Mo2P3As (Cm), (0 1 0) facet, 6.3 Å film | HSE06 (remark: doubtful: it includes the strain energy of another functional's geometry) | surface energy γ 2.49 J/m2
Co2HfSi2 (I4/mmm), titanium dopant on a hafnium site, 1 in 5 | MACE-MPA-0 (machine-learned potential) | substitution energy 0.56 eV
KCaBiI6 (P312), (11-20) facet, 3.9 Å film | HSE12s | calculated lowest direct bandgap 2.892 eV
Ti3Nb2Ru6Al (Pmm2), neutral Al-on-Nb antisite (site 2 of 2), 24-atom cell, from the pure elements | LDA (remark: doubtful: it includes the strain energy of another functional's geometry) | energy of formation -1.30 eV
Ag2CuAl9 (P-3), neutral interstitial silver, 36-atom cell, from the pure elements | HSE06 (remark: doubtful: it includes the strain energy of another functional's geometry) | energy of formation 1.15 eV
Rh2Pt (Pnma) | r2SCAN+SOC | DOS within ~0.4 eV of E_F 1.467 states/eV per atom
FeIn2S4 (I-42m), (101) surface, 4.9 Å film | PBEsol | electron work function 5.07 eV
Ti7C2N5 (R-3m) | PBEsol | DOS within ~0.4 eV of E_F 0.354 states/eV per atom | G_Hill 204.3 GPa | polycrystalline Young's modulus (Hill) 496.6 GPa | C11 553.5 GPa | C12 152.1 GPa | C13 168.2 GPa